Formula  Functional  Minimum bond length from adsorbed-species carbon to surface copper [Å]  Intra-adsorbate C–O bond length [Å]  Intra-adsorbate O–H bond length [Å]
COH adsorbed on the Cu (111) facet  rev-vdW-DF2  1.91  1.33  0.98